DFT (r2SCAN) gives cubic PaN2 (space group Fm-3m) a shear modulus μ of 79 GPa and an E of 212 GPa.

r²SCAN+U gives monoclinic Cu2CrO5 (space group C2/m) a shear modulus μ of 25 GPa and an E of 68 GPa.

DFT (r2SCAN) gives hexagonal CmFe3Si2 (space group P6/mmm) a shear modulus μ of 66 GPa and an E of 169 GPa.

DFT (r2SCAN) predicts that MnP-type RhSb has a shear modulus μ of 64 GPa and an E of 167 GPa.